Computed values

Within HSE06, C on Si's site next to interstitial Cr in diamond cubic Si (space group Fd-3m) (charge 0, spin 2, about Cs symmetry, nucleus: Si with 3 Si at 2.31 to 2.36 Å and 1 Cr at 2.39 Å, 2.39 Å from the atom with the most spin) (remark: the isotropic part lacks core polarization) is found to have an isotropic ²⁹Si hyperfine coupling a of 42.8 MHz and an axial ²⁹Si hyperfine coupling b (A∥ = a + 2b) of 4.28 MHz.